rev-vdW-DF2 run on lone tantalum adatom on otherwise adsorbate-free β-Mo2N(001) finished: distance to the nearest N atom (at the easiest hop's saddle) = 2.33 Å, height above the clean surface's outermost atom (at the easiest hop's saddle) = 1.47 Å, Bader charge (at the easiest hop's saddle) = 0.44 e, magnitude of its Hirshfeld spin moment (at the easiest hop's saddle) = 0.00 μB
r²SCAN+rVV10 run on a single Ta adatom on bare AlN(10-10) finished: distance to the nearest N atom (at the easiest hop's saddle) = 1.81 Å, height above the clean surface's outermost atom (at the easiest hop's saddle) = 1.72 Å, Bader charge (at the easiest hop's saddle) = 0.29 e, magnitude of its Hirshfeld spin moment (at the easiest hop's saddle) = 2.12 μB
r²SCAN+rVV10 run on a single Mo adatom on Cu(111) with a quarter monolayer of N (remark: the adatom is metastable, as it's lower once it enters or rearranges the surface; the added element's arrangement is assumed) finished: distance to the nearest N atom (at its lowest site) = 1.82 Å, height above the clean surface's outermost atom (at its lowest site) = 1.17 Å, Bader charge (at its lowest site) = 1.84 e, magnitude of its Hirshfeld spin moment (at its lowest site) = 0.00 μB
r²SCAN+rVV10 run on lone copper adatom on otherwise adsorbate-free β-Si3N4(0001) (remark: the surface is metastable, as it has a lower form) finished: distance to the nearest N atom (at its lowest site) = 1.97 Å, height above the clean surface's outermost atom (at its lowest site) = 0.04 Å, Bader charge (at its lowest site) = 0.60 e, magnitude of its Hirshfeld spin moment (at its lowest site) = 0.03 μB
r²SCAN+rVV10 run on single Ru adatom on monolayer h-BN finished: distance to the nearest N atom (at the easiest hop's saddle) = 2.17 Å, height above the clean surface's outermost atom (at the easiest hop's saddle) = 2.02 Å, Bader charge (at the easiest hop's saddle) = 0.18 e, magnitude of its Hirshfeld spin moment (at the easiest hop's saddle) = 1.86 μB
DFT-PBEsol run on a single Ru adatom on Ru(0001) with a quarter monolayer of N (remark: functionals disagree on its spin; the added element's arrangement is assumed) finished: distance to the nearest N atom (at its lowest site) = 1.85 Å, height above the clean surface's outermost atom (at its lowest site) = 0.80 Å, Bader charge (at its lowest site) = 0.30 e, magnitude of its Hirshfeld spin moment (at its lowest site) = 0.00 μB
r²SCAN+rVV10 run on Ni/TiN(111) (single adatom, 1 ML NH adsorbed at next-layer N sites) (remark: an idealized termination) finished: distance to the nearest N atom (at the easiest hop's saddle) = 1.98 Å, height above the clean surface's outermost atom (at the easiest hop's saddle) = 0.06 Å, Bader charge (at the easiest hop's saddle) = 0.62 e, magnitude of its Hirshfeld spin moment (at the easiest hop's saddle) = 0.93 μB
r²SCAN+rVV10 run on a single Ti adatom on bare GaN(10-10) finished: distance to the nearest N atom (at the easiest hop's saddle) = 1.83 Å, height above the clean surface's outermost atom (at the easiest hop's saddle) = 1.79 Å, Bader charge (at the easiest hop's saddle) = 0.94 e, magnitude of its Hirshfeld spin moment (at the easiest hop's saddle) = 1.90 μB